Computed values

Calculations on a substitutional Sc impurity at the Zr site next to H at an interstitial site (Sc_Zr–H_i) in baddeleyite (zirconium dioxide) (charge +1, spin 1/2, about C1 symmetry, nucleus: H with 1 O at 0.98 Å and 1 Sc at 2.28 Å, part of the defect, 2.66 Å from the atom with the most spin) with PBEsol on HSE06 geometries (remark: a lower, rearranged state exists) yield an isotropic ¹H hyperfine coupling a of 0.22 MHz, an axial ¹H hyperfine coupling b (A∥ = a + 2b) of 1.88 MHz and a net spin on the atom (in its Voronoi cell) of -0.001 electrons.
With RPBE//r2SCAN+rVV10, we obtain for the reaction GeCl4(g) + H* → GeCl3* + HCl(g) (exchange with a surface group; the two bonds swap partners) at a surface Sn atom next to Ge on H-covered Ge(001)-2×1 (2.56 nm² cell) (remark: not checked against measurements) a reaction energy (from the separated reactants to the separated products) of -0.17 eV.
With r2SCAN+rVV10, we obtain for the removal of one surface atom as WF5(g) on O-precovered W(110) (θ_O = 0.5 ML, 2×1, threefold hollows) after F adsorption to a coverage of 14.2 nm⁻² (surface area of 1.13 nm² per cell) (remark: not checked against measurements; a rebuilt layer, which a real surface needn't reach; an upper bound) a removal energy (at the easiest site found, with any ligands taken from the surface) of 2.67 eV.
With r2SCAN, we obtain for Zn interstitial migration in IrSi (iridium monosilicide) in Pnma, no. 62 (c > a > b) a Bader charge of Zn (in the lowest state) of 0.27 e, a magnetic moment of Zn (in the lowest state) of 0 μB, a relaxation volume (in the lowest state) of 14.5 Å³, a shortest Zn-Si distance (in the lowest state) of 2.27 Å and a shortest Zn-Ir distance (in the lowest state) of 2.49 Å.
Calculations on P substituting for Si near the interface between Al2O3 and Si(001) (top interface Al2O3/Si(001), no. 1, 3.2 Å on the Si side) with HISS (remark: one site in one model; shallow levels aren't counted; includes a wider rearrangement of the stack) yield a stable charge across the gap of Si of 1 e.
With HSE06 on r2SCAN geometries, we obtain for an extra Ru atom in amorphous ZnSnO3 (Fermi level at mid-gap) (remark: not checked against measurements; a learned potential made the glass; the cell was lower at charge +3, which isn't counted; charge or spin leaves the guest in some cells; an electronic state is unsure; this method may prefer other sites) a most stable charge state of 4 e.
Calculations on the gas-phase protolysis RuH2Cl2 + H2 → RuH3Cl + HCl with r2SCAN-D4//ωB97X-D3(BJ) (remark: the same calculation in ωB97M-V missed its lab check on transition metals' reaction enthalpies; a species has a lower, rearranged form; a species is a high-lying singlet, not what would really form) yield a reaction enthalpy at 298 K of 137.8 kJ/mol.
With a mean-field microkinetic model on r2SCAN+rVV10//rev-vdW-DF2 (worse than guessing on published processes), we obtain for thermal ALD of Ti5Si3 on Si/Ti-terminated Ti5Si3(0001) from TiI4, then SiH2I2 (doses: 10 Pa for 2 s then 100 Pa for 10 s, with 5 s purges) (remark: this model missed its lab check; self-limited growth, off the film's composition) a net Si growth per cycle (400 °C) of 3.5 atoms/nm² and a net Ti growth per cycle (400 °C) of 1.7 atoms/nm².
Calculations on gas-phase ligand exchange between SiBr(CH3)3 and Al(CH3)3 to form Si(CH3)4 and Al(CH3)2Br with ωB97M-V//ωB97X-D3(BJ) yield a Eckart tunneling factor at the highest transition state (100 °C) of 1, a Eckart tunneling factor at the highest transition state (200 °C) of 1, a Eckart tunneling factor at the highest transition state (300 °C) of 1 and a Eckart tunneling factor at the highest transition state (400 °C) of 1.
Calculations on an O atom (bonded to 1 In and 3 Zn; 2.37 Å from the defect) at an O vacancy with one H 2.1 Å away (charge -1; as H on metal; the missing O was bonded to 2 In and 2 Zn; the metals nearest to the vacant site are In at 1.4 Å, Zn at 2.2 Å, Zn at 2.6 Å, Zn at 2.7 Å and In at 2.7 Å) in amorphous In-Ga-Zn-O (In:Ga:Zn = 5:1:6) with LAK on r2SCAN geometries (remark: such values missed their lab check; a learned potential made the glass; the structure isn't a minimum in HSE06; it may ionize in a larger cell; metals trap two of the electrons, and in HSE06 such forms are almost never as stable as charge +1; the sign means little, as η is near 1) yield a quadrupole coupling C_Q of ¹⁷O of 3.19 MHz.
Calculations on the band of the skeletal bend at CH bonded to two C and two Mo (the lower in wavenumber of 2 such; 2 modes per cell) at the reacting site before the step C5H5* → C5H4* + H* (earlier: Cp is adsorbed alone) on Mo(110) (clean) (in-plane cell area of 1.1 nm²) with rev-vdW-DF2 (remark: such values missed their lab check in r2SCAN+rVV10) yield a harmonic wavenumber (intensity-weighted mean) of 547 cm-1.
With r2SCAN, we obtain for C on Ga's site at the Ga core of the perfect 60° dislocation in GaAs in F-43m (Burgers vector 1/2⟨110⟩, line along ⟨110⟩, glide plane (111), core structure: glide set, with a 5/7 ring and a single period, one defect per 16.0 Å of line) (remark: this method missed its lab check in Si) a binding energy to the dislocation (positive if they attract, Fermi level 0.16 eV above the valence band) of 1.59 eV and a binding energy to the dislocation (positive if they attract, Fermi level 0.72 eV above the valence band) of 2.31 eV.